Compound	Symmetry	System	Functional	Remark	Result
lithium yttrium tantalum oxide (Li<sub>4</sub>YTaO<sub>6</sub>)	C2, #5	+2.4% uniaxial strain along [100], other dimensions held	DFT (PBEsol)	-	mean distance to the closest neighbouring atom 2.049 Å; min. O–1NN distance 1.991 Å; d<sub>max</sub> from O to its first coordination shell 2.452 Å
Ca-Mn-Pb compound CaMnPb<sub>2</sub>	I4/mmm, #139	on the lattice of SrMnPb2	DFT (PBE)	-	mean distance to the closest neighbouring atom 3.112 Å; average distance from the Ca site to its 12 nearest neighbors 3.576 Å
NbFeBi	F-43m	on the lattice of NbFeSb	DFT (r2SCAN)	-	mean distance to the closest neighbouring atom 2.565 Å; average distance from the Bi site to its 4 nearest neighbors 2.565 Å
Ru-Ni-Zn-Sn compound RuNiZnSn	P4mm, #99	on the lattice of FeNiZnSn	DFT (PBE)	-	mean distance to the closest neighbouring atom 2.629 Å; average distance from the Ru site to its 13 nearest neighbors 2.817 Å
GeSi<sub>3</sub>O<sub>8</sub>	C2, #5	-2.4% uniaxial strain along [100], other dimensions held	DFT (PBEsol)	-	mean distance to the closest neighbouring atom 1.645 Å; min. O–1NN distance 1.630 Å; d<sub>max</sub> from O to its first coordination shell 1.761 Å
Al<sub>2</sub>PAs	P3m1, #156	+3.6% biaxial strain in the (0001) plane, other dimensions held	DFT (PBE)	-	mean distance to the closest neighbouring atom 2.459 Å; min. Al–1NN distance 2.420 Å; d<sub>max</sub> from Al to its first coordination shell 2.517 Å
palladium platinum germanide (Pd<sub>5</sub>PtGe<sub>3</sub>)	Amm2, #38	+3% biaxial strain in the (001) plane, other dimensions held	DFT (PBEsol)	-	mean distance to the closest neighbouring atom 2.544 Å; min. Ge–1NN distance 2.484 Å; d<sub>max</sub> from Ge to its first coordination shell 2.785 Å
GeSiO<sub>4</sub>	P6<sub>3</sub>, #173	+3% uniaxial strain along [0001], other dimensions held	DFT (PBEsol)	-	mean distance to the closest neighbouring atom 1.650 Å; min. Ge–1NN distance 1.745 Å; d<sub>max</sub> from Ge to its first coordination shell 1.747 Å
tantalum tungsten molybdenum selenide (TaWMo<sub>2</sub>Se<sub>8</sub>)	Pmm2, #25	+3% biaxial strain in the (010) plane, other dimensions held	PBE+D3(BJ)	-	mean distance to the closest neighbouring atom 2.562 Å; min. W–1NN distance 2.556 Å; d<sub>max</sub> from W to its first coordination shell 2.562 Å
Al<sub>5</sub>P<sub>2</sub>As<sub>2</sub>Sb	Cm, #8	on the lattice of Ga5P2As2Sb	DFT (PBEsol)	-	mean distance to the closest neighbouring atom 2.420 Å; average distance from the Al site to its 4 nearest neighbors 2.456 Å
cristobalite-like boron orthophosphate	-	+1.6% biaxial strain in the (001) plane, other dimensions held	DFT (PBEsol)	-	mean distance to the closest neighbouring atom 1.480 Å; min. B–1NN distance 1.468 Å; d<sub>max</sub> from B to its first coordination shell 1.468 Å
trisodium antimonide	Pmm2, #25	on the lattice of Ag3Sb	DFT (PBEsol)	-	mean distance to the closest neighbouring atom 2.911 Å; average distance from the Na site to its 12 nearest neighbors 2.993 Å
Fe-Pt compound FePt<sub>2</sub>	I4/mmm, #139	on the lattice of FeNi2	DFT (PBE)	-	mean distance to the closest neighbouring atom 2.434 Å; average distance from the Pt site to its 12 nearest neighbors 2.534 Å
copper cobalt aluminum selenide (CuCo<sub>4</sub>AlSe<sub>8</sub>)	F-43m, #216	-1.5% uniaxial strain along [111], other dimensions held	DFT (PBE)	-	mean distance to the closest neighbouring atom 2.383 Å; min. Co–1NN distance 2.355 Å; d<sub>max</sub> from Co to its first coordination shell 2.429 Å
Na2H2AsI	Pm	on the lattice of Na2H2SbI	DFT (PBE)	-	mean distance to the closest neighbouring atom 2.271 Å; mean first-shell distance at the As site 1.550 Å
WSSe	-	isolated sheet, +1.6% biaxial strain in its plane	DFT (PBE)	-	mean distance to the closest neighbouring atom 2.477 Å; out-of-plane distance between the outermost atoms 3.216 Å; min. Se–1NN distance 2.552 Å; d<sub>max</sub> from Se to its first coordination shell 2.552 Å
rutile germanium oxide	-	+2.25% shear strain between [100] and [001]	DFT (PBEsol)	-	mean distance to the closest neighbouring atom 1.874 Å; min. O–1NN distance 1.874 Å; d<sub>max</sub> from O to its first coordination shell 1.916 Å
Ni-Au-Cd compound Ni<sub>3</sub>Au<sub>2</sub>Cd<sub>3</sub>	Pmmm, #47	+3.38% shear strain between [100] and [001]	DFT (PBE)	-	mean distance to the closest neighbouring atom 2.722 Å; min. Ni–1NN distance 2.679 Å; d<sub>max</sub> from Ni to its first coordination shell 2.959 Å
Mo3ReS8	P-6m2, hexagonal	+2% (0001) biaxial strain, out-of-plane dimension fixed	PBE+D3(BJ)	-	mean distance to the closest neighbouring atom 2.408 Å; min. S–1NN distance 2.390 Å; d<sub>max</sub> from S to its first coordination shell 2.414 Å
K3MoI6	Fm-3m	on the lattice of K3MoBr6	DFT (r2SCAN)	-	mean distance to the closest neighbouring atom 2.978 Å; mean first-shell distance at the I site 2.691 Å
lead aluminum hafnium oxide (PbAl<sub>2</sub>HfO<sub>6</sub>)	R32, #155	on the lattice of BaAl2HfO6	DFT (PBEsol)	-	mean distance to the closest neighbouring atom 1.993 Å; average distance from the Pb site to its 12 nearest neighbors 2.710 Å
In<sub>3</sub>NPAs	Imm2, #44	+2.25% shear strain between [010] and [001]	DFT (PBEsol)	-	mean distance to the closest neighbouring atom 2.396 Å; min. As–1NN distance 2.571 Å; d<sub>max</sub> from As to its first coordination shell 2.586 Å
Ge<sub>2</sub>Ga<sub>2</sub>Te<sub>5</sub>	P-3m1, #164	+3% biaxial strain in the (0001) plane, other dimensions held	rev-vdW-DF2	-	mean distance to the closest neighbouring atom 2.881 Å; min. Ge–1NN distance 2.942 Å; d<sub>max</sub> from Ge to its first coordination shell 3.015 Å
Nb<sub>2</sub>AsP	Imm2, #44	+3% uniaxial strain along [010], other dimensions held	DFT (PBEsol)	-	mean distance to the closest neighbouring atom 2.563 Å; min. Nb–1NN distance 2.528 Å; d<sub>max</sub> from Nb to its first coordination shell 2.635 Å
W-Mo compound WMo<sub>7</sub>	P2/m, #10	+3.6% shear strain between [001] and [010]	DFT (PBEsol)	-	mean distance to the closest neighbouring atom 2.669 Å; min. Mo–1NN distance 2.665 Å; d<sub>max</sub> from Mo to its first coordination shell 2.756 Å
AlGaNP	P3m1, #156	+1.6% biaxial strain in the (0001) plane, other dimensions held	DFT (PBE)	-	mean distance to the closest neighbouring atom 2.078 Å; min. N–1NN distance 1.912 Å; d<sub>max</sub> from N to its first coordination shell 2.139 Å
ZrHfGe<sub>2</sub>O<sub>8</sub>	I-4m2, #119	on the lattice of HfZrSi2O8	DFT (PBEsol)	-	mean distance to the closest neighbouring atom 1.767 Å; average distance from the Ge site to its 4 nearest neighbors 1.707 Å
niobium(IV) oxide	-	isolated sheet, +1% biaxial strain in its plane	DFT (PBE)	-	mean distance to the closest neighbouring atom 2.093 Å; out-of-plane distance between the outermost atoms 2.342 Å; min. Nb–1NN distance 2.093 Å; d<sub>max</sub> from Nb to its first coordination shell 2.093 Å
ZrPt2Se6	P-3m1	+2.4% biaxial strain in the (0001) plane, other dimensions held	rev-vdW-DF2	-	mean distance to the closest neighbouring atom 2.610 Å; min. Pt–1NN distance 2.552 Å; d<sub>max</sub> from Pt to its first coordination shell 2.559 Å
strontium hafnium manganese oxide (Sr<sub>2</sub>HfMnO<sub>6</sub>)	P4/mmm, #123	-3% uniaxial strain along [001], other dimensions held	DFT (PBE)	not the ground state	mean distance to the closest neighbouring atom 2.091 Å; min. Hf–1NN distance 2.019 Å; d<sub>max</sub> from Hf to its first coordination shell 2.022 Å
scandium mononitride	Fm-3m, #225	on the lattice of InN	DFT (PBE)	-	mean distance to the closest neighbouring atom 2.354 Å; average distance from the Sc site to its 6 nearest neighbors 2.354 Å
cooperite (platinum monosulfide)	-	+5.4% shear strain between [110] and [001]	DFT (r2SCAN)	-	mean distance to the closest neighbouring atom 2.317 Å; min. Pt–1NN distance 2.317 Å; d<sub>max</sub> from Pt to its first coordination shell 2.329 Å